Q: What does LDA give for AlB2N2P [I-4m2, No. 119] (-3.6% axial strain in the [100] direction)?
A: The hole mass (harmonic mean over directions) is 0.313 m_e, the energy relative to the unstrained cell is 17.61 meV/atom and the uniaxial stress, positive in tension is -17.42 GPa.